BHOC(CH3)(CHC(CH3)(O)) adsorbed on Rh(100) was studied in rev-vdW-DF2 (remark: a bond is so stretched that an adsorbate may be little more than its pieces; some starts fell apart, so it may be short-lived), where its nearest surface Rh distance from adsorbate B equals 2.18 angstrom, its nearest surface Rh distance from adsorbate H equals 1.80 angstrom, its nearest surface Rh distance from adsorbate C equals 2.16 angstrom, its nearest surface Rh distance from adsorbate O equals 2.10 angstrom, its intramolecular B–O bond length of the adsorbed species equals 1.39 angstrom and its r_max(O–C), adsorbate-internal bonds equals 1.46 angstrom.